Computed values

At the rev-vdW-DF2 level, the bond-breaking step RhF6* → RhF5* + F* on zinc-precovered rhodium (111), 15.9 Zn nm⁻² (slab area 1.01 × 10⁻¹⁴ cm² per cell) (remark: further bonds break past the saddle) shows a breaking Rh-F bond distance at the TS of 2.52 Å, a magnitude of the TS imaginary frequency with the slab atoms held fixed of 78 1/cm, a net Bader charge of the adsorbate at the transition state of -2.34 e and a zero-point vibrational energy correction to the forward reaction barrier of -0.04 eV.